First-principles data

Q: What does r2SCAN with HSE06 band edges give for lead substituting for gallium (PbGa) in luzonite Ga0.75Al0.25As (alloy with an ordered atomic arrangement) (remark: such peaks were too low in GaN; this method missed its lab check on levels)?
A: The PL peak position for radiative hole capture by the 0 charge state is 1.09 eV.

Task: estimate the r2SCAN with HSE06 band edges result for silicon substituting for oxygen (SiO) in rutile tin dioxide (remark: an unsure finite-size correction; a charge may not be stable; such peaks were too low in GaN).
Answer: peak emission energy E_em for electron capture at charge +5 (if radiative) 1.06 eV

Q: What does r2SCAN+rVV10 with HSE06 band edges give for silver substituting for germanium (AgGe) in ordered GeSe0.75S0.25 in P-1, triclinic (ordered alloy, host site 2i (neighbors: 1 × S, 2 × Se, ⟨d⟩ = 2.53 Å)) (remark: a lower state may be missing; such peaks were too low in GaN; this method missed its lab check on levels)?
A: The PL peak position for radiative hole capture by the -3 charge state is 0.77 eV.

Q: What does r2SCAN with HSE06 band edges + a polaron self-interaction correction give for calcium substituting for gallium (CaGa) in ordered Ga0.125Al0.875N in Cm, monoclinic (alloy with an ordered atomic arrangement) (remark: such peaks were too low in GaN; this method missed its lab check on levels)?
A: The peak emission energy E_em for electron capture at charge 0 (if radiative) is 3.10 eV.

Q: What does r2SCAN+rVV10 with HSE06 band edges give for tungsten substituting for germanium (WGe) in ordered GeSe0.25S0.75 in P-1, triclinic (atomically ordered alloy, substitution at the 2i Wyckoff site, 3 neighbouring S atoms, average site–S distance 2.44 Å) (remark: such peaks were too low in GaN)?
A: The PL peak position for radiative hole capture by the -1 charge state is 0.68 eV.

Q: What does r2SCAN with HSE06 band edges give for interstitial Au in wurtzite BeO in P63mc (remark: a lower state may be missing; the carriers may be the host's own; the guest may have taken a host atom's site; such peaks were too low in GaN)?
A: The PL peak position for radiative hole capture by the -1 charge state is 3.31 eV.

Task: estimate the r2SCAN with HSE06 band edges result for an interstitial potassium atom (K_i) in ordered Hf0.5Zr0.5O2 in P-1, triclinic (alloy with an ordered atomic arrangement) (remark: a lower state may be missing; such peaks were too low in GaN).
Answer: PL peak position for radiative hole capture by the 0 charge state 4.07 eV

Task: estimate the r2SCAN+rVV10 with HSE06 band edges result for K on Mo's site in 2H-MoTe2 in P63/mmc (remark: such peaks were too low in GaN).
Answer: PL peak position for radiative hole capture by the -2 charge state 0.66 eV

Q: What does r2SCAN with HSE06 band edges give for Rh on Mg's site in MgAl2O4 spinel in Fd-3m (remark: such peaks were too low in GaN)?
A: The peak emission energy E_em for electron capture at charge +1 (if radiative) is 3.40 eV.

Task: estimate the r2SCAN with HSE06 band edges result for rhodium substituting for aluminum (RhAl) in ordered In0.25Al0.75P in P-43m, cubic (alloy with an ordered atomic arrangement) (remark: such peaks were too low in GaN).
Answer: peak emission energy E_em for electron capture at charge +1 (if radiative) 1.43 eV

Q: What does r2SCAN with HSE06 band edges + a polaron self-interaction correction give for potassium substituting for aluminum (KAl) in ordered Sc0.125Al0.875N in Cm, monoclinic (chemically ordered alloy, 2a site, 4 N neighbors, mean bond length 1.91 Å) (remark: a lower state may be missing; such peaks were too low in GaN)?
A: The peak emission energy E_em for electron capture at charge -1 (if radiative) is 2.12 eV.

Q: What does r2SCAN with HSE06 band edges give for rhodium substituting for magnesium (RhMg) in ordered Mg0.5Zn0.5O in Pmc2_1, orthorhombic (alloy with an ordered atomic arrangement) (remark: such peaks were too low in GaN)?
A: The PL peak position for radiative hole capture by the 0 charge state is 0.94 eV.